Pt; PBEsol; bulk modulus: 292 GPa; vs observed: bulk modulus = 277 GPa (fcc)
AuAgBr$_{2}$ (P3m1, #156), pressure: 1 GPa; PET-MAD-S 1.6+D3(BJ) (machine-learned potential); volume: 25.7 Å³ per atom
CrSSe (P3m1), -1.5% biaxial strain in the (0001) plane; LDA; magnetic moment per atom: 0.70 μB/atom
SnSi$_{3}$C$_{2}$Ge$_{2}$ (P3m1, #156); MACE-MPA-0 (machine-learned potential); bulk modulus: 84 GPa
ZnHgSSe (P3m1, #156), (11-20) plane strained biaxially by +0.5%; PBEsol; volume: 23.9 Å³ per atom
CdLiF$_{3}$ (Pm-3m, #221); PBE; calculated min. direct gap: 4.484 eV
Sn$_{2}$AuPd$_{5}$ (Amm2, #38), pressure: 8 GPa; PBEsol; calculated bandgap: 0.00 eV
L12 Al$_{3}$Li; PET-OMat-S (machine-learned potential); volume: 16.3 Å³ per atom